Simulation summary

HfCoGa2 [I4mm] by DFT-r2SCAN → avg. Bader charge (Hf) 1.53 e, avg. Bader charge (Co) -0.92 e, avg. Bader charge (Ga) -0.30 e
RuRhSb6 [C2/m] by r²SCAN+rVV10 → avg. Bader charge (Ru) -0.51 e, avg. Bader charge (Rh) -0.62 e, avg. Bader charge (Sb) 0.19 e